Q: What does r2SCAN meta-GGA give for monoclinic InCa5 (C2/m)?
A: The electrons per atom (filled shells, In 5s) is 1.7, the band centre from the Fermi level (filled shells, In 5s) is -5.14 eV, the electrons per atom (filled shells, In 5p) is 3.5 and the band centre from the Fermi level (filled shells, In 5p) is -1.30 eV.

Q: What does r2SCAN meta-GGA give for tetragonal Ru2FeSc3 (P4/mmm)?
A: The states at the Fermi level is 0.60 per eV per atom.

Q: What does r2SCAN meta-GGA give for rhombohedral Cu2Ni3 (R-3m)?
A: The nearest neighbours (Ni–Ni) is 2.45 Å and the nearest neighbours (Cu–Cu) is 2.48 Å.

Task: estimate the r2SCAN meta-GGA result for monoclinic CaTlNaO3 (P21/m).
Answer: mean Bader charge (Na) 0.87 e, mean Bader charge (Tl) 1.46 e, mean Bader charge (Ca) 1.55 e and mean Bader charge (O) -1.29 e

Q: What does r2SCAN+rVV10 give for In7Bi5 (Cm)?
A: The nearest neighbours (In–In) is 3.00 Å, the nearest neighbours (In–Bi) is 3.05 Å and the nearest neighbours (Bi–Bi) is 3.15 Å.

Q: What does r2SCAN+U give for monoclinic Mn8CaO16 (Pc)?
A: The volume is 10.8 Å³/atom.

Q: What does r2SCAN+rVV10 give for trigonal SnTl2As2O6 (P-3m1)?
A: The electrons per atom (filled shells, Sn 5p) is 0.9, the band centre from the valence band top (filled shells, Sn 5p) is -4.98 eV, the electrons per atom (filled shells, As 4s) is 1.2, the band centre from the valence band top (filled shells, As 4s) is -7.48 eV, the electrons per atom (filled shells, As 4p) is 1.8 and the band centre from the valence band top (filled shells, As 4p) is -4.29 eV.

Q: What does r2SCAN meta-GGA give for cubic La7Sr (Fm-3m)?
A: The interband ε2 (3 eV) is 6.3 and the interband ε2 (5 eV) is 2.4.

Task: estimate the r2SCAN+rVV10 result for Pb(SeH)I (P63mc).
Answer: mean Bader basin volume (Pb) 27.3 Å³, mean Bader basin volume (H) 7.5 Å³, mean Bader basin volume (Se) 36.0 Å³ and mean Bader basin volume (I) 50.6 Å³

Task: estimate the HSE06 hybrid DFT result for orthorhombic RhAc4LiO8 (Cmmm).
Answer: calculated least direct gap 1.85 eV

Q: What does r2SCAN meta-GGA give for Ca4AlSi3 (Pmm2)?
A: The electrons per atom (filled shells, Al 3p) is 2.9, the band centre from the Fermi level (filled shells, Al 3p) is -1.98 eV, the electrons per atom (filled shells, Si 3p) is 3.7 and the band centre from the Fermi level (filled shells, Si 3p) is -2.51 eV.

Q: What does r2SCAN+U give for inverse trirutile WV2O6?
A: The bulk over shear modulus is 2.27, the longitudinal sound speed is 7.37 km/s, the transverse sound speed is 3.89 km/s, the mean sound speed is 4.34 km/s, the Debye temperature is 588 K and the minimum lattice thermal conductivity is 1.7 W/(m K).

Q: What does r2SCAN+rVV10 give for monoclinic C14H11O4Rb (C2/c)?
A: The formation energy is -0.39 eV/atom.

Q: What does r2SCAN meta-GGA give for orthorhombic GaY (Cmcm)?
A: The mean interband ε2 from 800 to 2500 nm is 22.

Task: estimate the r2SCAN+rVV10 result for C14H12N2O6 (P21/c).
Answer: energy above hull 428 meV/atom, cohesive energy 4.95 eV/atom and density 1.59 g/cm³

Task: estimate the r2SCAN meta-GGA result for ErPd2Sn (Fm-3m).
Answer: nearest neighbours (Er–Pd) 2.90 Å and nearest neighbours (Pd–Sn) 2.90 Å

Task: estimate the r2SCAN+U result for rhombohedral NaCrC2O6 (R-3).
Answer: other spins edge below the valence band top 0.57 eV and other spins edge above the conduction band bottom 0.64 eV

Q: What does r2SCAN meta-GGA give for Sc6FeIn2 (P-62m)?
A: The colour CIELAB (L*) is 71, the colour CIELAB (a*) is 3, the colour CIELAB (b*) is -2 and the colour CIELAB (C*) is 4.

Task: estimate the r2SCAN+U shifted to the HSE06 gap result for SrLaCrO4 (I4mm).
Answer: onset of direct absorption at 1 per μm 4.47 eV, calculated onset above band gap 0.77 eV, onset of direct absorption at 10 per μm 5.30 eV, direct absorption at 589 nm 0.00 per μm and efficiency of an ideal solar cell 0.5 μm thick by direct absorption 0.0 %

Q: What does r2SCAN meta-GGA give for Hf3Ta3N (Fd-3m)?
A: The reflectance (450 nm) is 52 %, the reflectance (550 nm) is 49 %, the reflectance (633 nm) is 52 % and the reflectance (650 nm) is 52 %.

Q: What does r2SCAN+SOC give for tetragonal TlF (P4/nmm)?
A: The r2SCAN gap with the coupling is 2.99 eV.

Task: estimate the r2SCAN+rVV10 result for tetragonal CuCs2Br5 (I4mm).
Answer: energy above hull 40 meV/atom, cohesive energy 2.83 eV/atom and density 4.27 g/cm³

Q: What does r2SCAN+rVV10 give for K3CrPu2Te6 (C2/m)?
A: The volume is 34.2 Å³/atom.

Q: What does r2SCAN meta-GGA give for Mo6BaSe8 Chevrel phase?
A: The interband ε2 (0.5 eV) is 3.9, the interband ε2 (0.75 eV) is 7.9, the interband ε2 (1 eV) is 5.7, the interband ε2 (1.25 eV) is 2.5, the interband ε2 (1.5 eV) is 2.4 and the interband ε2 (2 eV) is 4.3.